Computed values

| compound | system | functional | remark | result |
|---|---|---|---|---|
| adsorbate-free Si(001)-(2×1) strained biaxially by +3.0% in the surface plane | reaction Ge2H6(g) → GeH3* + GeH3* (dissociative adsorption; the two halves go to facing atoms of two dimer rows) at whichever two nearby dimer atoms give the lowest path (bare Si and bare Si), periodic surface cell, 2.51 nm² | HSE06-D3(BJ)//r2SCAN+rVV10 | r2SCAN+rVV10 missed its lab check on barriers; the path was followed in a higher electronic state | energy barrier measured from the adsorbed state 0.57 eV; apparent activation energy (TS relative to the separated reactants) -0.32 eV; reverse barrier 2.27 eV; overall energy barrier (largest rise from any state to a later one) 0.57 eV |
| OH-terminated α-cristobalite SiO₂(101) (single silanols, 4.9 OH/nm²) | reaction OH* + aniline → NHPh* + H2O, simulation cell cross-section 1.63 nm² | r2SCAN+rVV10 | this method missed its lab check on barriers | reaction barrier from the adsorbed state 1.72 eV; apparent barrier (transition state vs. separated reactants) 0.87 eV |